crystal	space group	case	method	remark	result
amorphous InGaZnO$_4$ surface at a coverage of 6.9 OH per nm²	-	Al atom (bonded to 2 C and Cl, and to O of the surface) of intact adsorbed AlMe2Cl, coverage 0.86 per nm²	HSE06 ΔSCF on r²SCAN+rVV10 geometries	not checked against measurements; one small patch, and a learned potential made the glass; the surface is metastable, as it has a lower form; a bond of the surface opens	shift in Al 2p3/2 binding energy from that of Al bonded to 2 C and Cl in gas-phase dimethylaluminum chloride (DMAC) -2.12 eV
amorphous In-Ga oxide (In:Ga = 1:1)	-	Ga atom (bonded to 4 O; 3.72 Å from the defect) at an O vacancy (charge 0; the missing O was bonded to 1 In and 2 Ga; nearest metals Ga at 1.6 Å, In at 2.2 Å, Ga at 3.1 Å, Ga at 3.7 Å and In at 3.8 Å)	r2SCAN	such values missed their lab check; a learned potential made the glass	⁷¹Ga C_Q -22.4 MHz; quadrupolar asymmetry 0.57
a-Al$_2$O$_3$ with a surface OH coverage of 7.2 per nm²	-	reaction [C6H5N]H* + Ru(EtCp)2 → [C6H5N]Ru(EtCp)* + EtCpH (Ru(EtCp)2 = bis(ethylcyclopentadienyl)ruthenium) at a full inhibitor layer of aniline (bound by aniline + OH* → C6H6N* + H2O; 4.5 per nm²), less one molecule per cell,, 1.11 nm² cell, gas at 10 Pa	transition-state theory on HSE06-D3(BJ)//r²SCAN+rVV10	not checked against measurements; a higher saddle may lie on the way; one patch of a glass that a learned potential made; the slab has a lower form; with estimated vibrations	log10 k$_r$ (reverse reaction, k$_r$ in s⁻¹) at 250 °C 4.8; log10 of the fraction of impinging molecules that react at 250 °C -39.4
gaseous Ga(iPrCp)	-	-	ωB97M-V//PBE0-D3(BJ)	-	ground-state spin multiplicity 1
amorphous HfO2 with 6.7 OH per nm²	-	reaction pyrrole → NC4H4* + H* (by N-H scission), 1.19 nm² cell, gas at 10 Pa	transition-state theory on optB88-vdW//r²SCAN+rVV10	r2SCAN+rVV10 missed its lab check on sticking probabilities; a higher saddle may lie on the way; an approximate top, which may be no true saddle; one patch of a glass that a learned potential made; with estimated vibrations	log k (base 10, k in s⁻¹) for the surface reaction from the adsorbed state at 250 °C 6.4
wurtzite AlN with Gd on 33.3% of the cation sites	-	(0001) film at +2% biaxial strain, one quasi-random Al32Gd16N48 cell	PBEsol	not checked against measurements	lattice parameter a 3.421 Å; lattice parameter c 5.110 Å
gaseous POCl⁻	-	doublet, anion of: chlorooxophosphorus	ωB97X-D3(BJ)	-	zero point energy (ZPE) 0.109 eV
gaseous HfCl⁺	-	singlet, cation of: hafnium monochloride	ωB97X-D3(BJ)	-	d(Hf–Cl) 2.205 Å
clean Mo(110)	-	reaction [C4H9S]* + MoCp2H2 → H* + [C4H9S]MoH(C5H5)2 (MoCp2H2 = bis(cyclopentadienyl)dihydridomolybdenum) at a full inhibitor layer of butanethiol (bound by BuSH → C4H9S* + ½ H2; 5.9 per nm²), 1.54 nm² cell, gas at 10 Pa	transition-state theory on rev-vdW-DF2//r²SCAN+rVV10	not checked against measurements; a higher saddle may lie on the way; from a constrained structure, not a true saddle; other bonds change too; the top may be a constrained point on the way into the layer; with estimated vibrations	log₁₀ of the net reaction rate per surface site (s⁻¹) at 150 °C, side reactions ignored -59.5; log₁₀ of the net reaction rate per surface site (s⁻¹) at 250 °C, side reactions ignored -48.3; log₁₀ of the net reaction rate per surface site (s⁻¹) at 350 °C, side reactions ignored -40.8
amorphous SiO2 with 4.1 Si-CH3 per nm²	-	C atom (in a molecule with no bond to the surface; bonded to H, O and C) of intact adsorbed benzaldehyde, coverage 0.69 per nm²	r²SCAN ΔSCF on r²SCAN+rVV10 geometries	not checked against measurements; one small patch, and a learned potential made the glass; at best metastable, as a reacted form is lower	core-level C 1s binding-energy shift (relative to C bonded to H, O and C in gaseous benzaldehyde) -1.21 eV; initial-state part of the C 1s shift (relative to C bonded to H, O and C in gaseous benzaldehyde) -0.22 eV; final-state (screening) part of the C 1s shift (relative to C bonded to H, O and C in gaseous benzaldehyde) -0.99 eV
a-Si$_3$N$_4$ with 4.3 NH$_2$/nm² and 4.3 NH/nm²	-	reaction NH2* + aniline → NHPh* + NH3, 1.16 nm² cell, gas at 10 Pa	transition-state theory on ωB97M-V//r²SCAN+rVV10	r2SCAN+rVV10 missed its lab check on sticking probabilities; its edge-sharing tetrahedra may be unusually reactive; one patch of a glass that a learned potential made; the adsorbed and transition states count from slightly different forms of the surface; the slab has a lower form; with estimated vibrations	log₁₀ of the net reaction rate per surface site (s⁻¹) at 150 °C, side reactions ignored -14.3; log₁₀ of the net reaction rate per surface site (s⁻¹) at 250 °C, side reactions ignored -11.8; log₁₀ of the net reaction rate per surface site (s⁻¹) at 350 °C, side reactions ignored -10.1; log₁₀ of the net reaction rate per surface site (s⁻¹) at 450 °C, side reactions ignored -8.9
amorphous GaZnO_x (Ga/Zn = 5/1)	-	O atom (neighbours Ga at 1.80 Å (which has 4 O), Ga at 1.83 Å (3 O); 2.72 Å from the defect) at an O vacancy holding one H (charge 0; as H on metal; the missing O was bonded to 3 Ga; nearest metals Ga at 1.7 Å, Ga at 1.9 Å, Ga at 2.1 Å, Ga at 3.4 Å and Ga at 3.5 Å)	LAK on r²SCAN geometries	not checked against measurements; a learned potential made the glass; it may ionize in a larger cell; this form is never the stable one in HSE06	contact hyperfine parameter for O-17 -131 MHz; ¹⁷O hyperfine principal value (smallest in magnitude) -116 MHz; ¹⁷O hyperfine principal value (intermediate in magnitude) -117 MHz; largest-magnitude principal component of the oxygen-17 hyperfine interaction -159 MHz
Zr at the coincidence interface of Mo(001) with TiN(001)	-	substituting for Mo 2.9 Å from the interface plane, one solute atom per 0.79 nm², matched at 8:9 surface cells, rotated by 45°, TiN strained by -0.7% and -0.7%	r2SCAN	not checked against measurements; an idealized interface, with no sites tried inside the TiN	segregation energy ΔE$_{seg}$ from a bulk Mo substitutional site (negative if bound) -0.14 eV
the reaction CH3C(CH)NC(CH3)(O)NC(CH2)CH2* → CH3C(CH)NC(CH3)O* + CH2C(CH2)N* on Cu(111)	-	-	RPBE//rev-vdW-DF2	not checked against measurements	reaction energy for separately adsorbed reactants and products -0.80 eV
gaseous Si(OMe)3(OtBu)	-	name: (tert-butoxy)trimethoxysilane	PBE0-D3(BJ)//ωB97X-D3(BJ)	not checked against measurements	VIE 9.60 eV; IE_ad 8.99 eV
fcc Cu(111) / Y-terminated C15 Al2Y(111) junction	-	listed from the bottom up, matched at 19:4 surface cells, strained by up to 0.4%, each crystal's close-packed rows turned from the last one's by 23°	r²SCAN + Landauer transport	this method missed its lab check on sharp joins of pure metals; an idealized interface	RA product 1.74 fΩ m²; R̄ (incident from bottom Cu) 73.4 %; mean electron reflection probability for incidence from the upper Al$_2$Y 29.4 %; areal Landauer conductance 0.2961 ×10¹⁵ S/m²
first transition state in the aqueous cleavage of the Si-Si bond of Si(OH)F-Si on an edge of a ten-atom cage cut from silicon and capped with H, as on a (100) face (a cluster model of silicon) by OH⁻	-	3 further explicit waters, etchant at 1 mol/L, associative path; at this point: Si-O forms and H transfer	B3LYP-D4/C-PCM	-	Si-Si bond distance (bond to the leaving group) 2.356 Å; modulus of the imaginary frequency ω$_i$ 99 cm^-1; r(Si–O, forming) 2.337 Å; ∠(incoming group···central atom–leaving group) 83 deg
MoAl4	Cm	-	rev-vdW-DF2	-	enthalpy of formation at 298 K (harmonic approximation) -0.243 eV per atom
intermediate in the aqueous cleavage of the Si-O bond of Si(OH)3-OSiH3 (a cluster model of SiO2) by water	-	no further explicit waters, etchant at 1 mol/L, associative path; at this point: adduct	B3LYP-D4/C-PCM	-	d(Si–O) for the bond to the leaving group 1.718 Å
hexagonal GaN	-	Co incorporated on the Ga sublattice (Co$_\text{Ga}$), charge -1, spin 3/2, about C3v symmetry, nucleus: Ga with 4 N at 1.95 to 1.97 Å, 5.17 Å from the atom with the most spin	HSE06	-	C$_Q$(⁶⁹Ga) 5.94 MHz; η$_{EFG}$ 0.00; Voronoi spin population of the atom 0.001 electrons
SiH$_2$(NCO) + H⁺ + 2e⁻ channel in the electron ionization of gas-phase SiH$_3$(NCO)	-	-	PBE0-D3(BJ)//ωB97X-D3(BJ)	not checked against measurements	thermochemical threshold at 0 K 17.33 eV
Cl at the coincidence interface of Ir(111) with two sheets of graphene	-	one solute atom per 0.83 nm², matched at 13:16 surface cells, rotated by 13.9°, graphene strained by -0.5% and -0.5%	r²SCAN+rVV10	not checked against measurements; an idealized interface, with no sites tried inside the graphene	free-surface segregation energy from a substitutional site in bulk Ir (negative if bound) (solute on the graphene fracture surface) -3.88 eV
interstitial H in amorphous In-Zn oxide (In:Zn = 1:1)	-	162-atom sample no. 5	r2SCAN	a learned potential made the glass; not checked against measurements; the RPA puts such levels lower in energy	position of the (+1/-1) defect level below the bottom of the conduction band (energetically most favourable site for each charge, hydride centres only at -1) -1.22 eV
reaction NH2* + NH* → NH3* + N* on N/Ti-terminated TiN(100)	-	-	harmonic transition-state theory on RPBE//rev-vdW-DF2	-	log10(k$_f$/s⁻¹) at 200 °C, per site at unit coverages -1.9; log10(k$_f$/s⁻¹) at 300 °C, per site at unit coverages 0.4; log10(k$_f$/s⁻¹) at 400 °C, per site at unit coverages 2.0
*WOF$_2$ → *WF$_2$ + *O over W(110)	-	-	harmonic transition-state theory on optB88-vdW//rev-vdW-DF2	the same calculation in rev-vdW-DF2 missed its lab check on barriers; the barrier may be too low, as DFT didn't follow the whole path	200 °C forward rate constant, log10(k/s⁻¹) 8.9; 300 °C forward rate constant, log10(k/s⁻¹) 9.5; 400 °C forward rate constant, log10(k/s⁻¹) 10.0; log10 of the reverse rate coefficient in s⁻¹ per surface site at 300 °C, for unit coverages of the reacting species 4.5; common logarithm of the reaction probability per molecule striking the surface from the gas at 300 °C 0.0
orthorhombic CaGaPt	Pnma	r2SCAN structure, axes b < a < c	PBEsol + Boltzmann transport with a constant mean free path	not checked against measurements	transverse orbital magnetoresistance Δρ/ρ at Bλ = 100 T nm (averaged over three axes) 4.0 %; transverse orbital magnetoresistance Δρ/ρ at Bλ = 1000 T nm (averaged over three axes) 76 %; relative resistivity change from orbital motion in a longitudinal magnetic field, averaged over three axes at Bℓ = 100 T nm 2.3 %; relative resistivity change from orbital motion in a longitudinal magnetic field, averaged over three axes at Bℓ = 1000 T nm 35 %
Σ29 (423)[11-2] symmetric tilt grain boundary in CsCl-type IrAl	-	-	r2SCAN	not checked against measurements	σ$_{GB}$ (grain boundary energy) 1.568 J m-2; grain boundary excess volume per unit area 0.46 Å
Mo(110) (bare) against a-Si$_3$N$_4$ terminated by NH$_2$ at 4.3 per nm² and NH at 4.3 per nm²	-	initial uptake of bis(acetylacetonato)dioxomolybdenum after the inhibitor aniline (100 Pa; a full layer wherever it stays), precursor at 10 Pa	transition-state theory on rev-vdW-DF2//r²SCAN+rVV10 (no better than guessing on published processes)	this method missed its lab check on sticking probabilities; first steps on ideal surfaces, not a film's selectivity; one patch of a glass that a learned potential made; the slab has a lower form; this approach missed its lab check on selectivity; uptake on Mo(110) is rough; uptake on Si3N4 may be too low	log10 of the relative uptake rate on Mo(110) versus Si$_3$N$_4$ at 150 °C -6.2; log10 of the relative uptake rate on Mo(110) versus Si$_3$N$_4$ at 250 °C -5.5
ferroelectric orthorhombic O$_2$Zr	-	Mn incorporated on the Zr sublattice (Mn$_\text{Zr}$), in the growth that favours it most, with chemical potentials relative to the elements of -2.88 eV for Mn and -7.88 eV for Zr	r²SCAN with HSE06 band edges	not checked against measurements	formation energy in the +1 charge state with the Fermi level at the valence band maximum 0.46 eV; formation energy in the 0 charge state with the Fermi level at the valence band maximum 1.35 eV; formation energy in the -1 charge state with the Fermi level at the valence band maximum 3.65 eV; formation energy in the -2 charge state with the Fermi level at the valence band maximum 6.64 eV; formation energy (E$_F$ = E$_g$/2) 0.90 eV
gas-phase dissociation AlH(NMe2)2⁻ → AlH(NMe2)⁻ + NMe2	-	-	ωB97M-V//ωB97X-D3(BJ)	not checked against measurements; the ion is at best metastable	D(0 K) 2.55 eV
the reaction MoCp(NH)* → Mo(NH)* + (Cp)* on Mo/N-terminated β-Mo2N(001)	-	-	harmonic transition-state theory on r²SCAN+rVV10//rev-vdW-DF2	the same calculation in rev-vdW-DF2 missed its lab check on barriers; the saddle has no imaginary mode on a rigid slab; close to its periodic image, so may depend on the cell's size; a much lower path may exist; DFT didn't follow the whole path	200 °C forward rate constant, log10(k/s⁻¹) -6.5; 300 °C forward rate constant, log10(k/s⁻¹) -3.2; 400 °C forward rate constant, log10(k/s⁻¹) -0.9
gaseous Ga(CF3)3⁻	-	doublet, anion of: tris(trifluoromethyl)gallium	ωB97X-D3(BJ)	-	Hirshfeld charge of the gallium atom 0.10 e; Hirshfeld charge on each trifluoromethyl ligand -0.37 e; spin population (Hirshfeld) of the gallium atom 0.74; Hirshfeld spin population on each trifluoromethyl ligand 0.09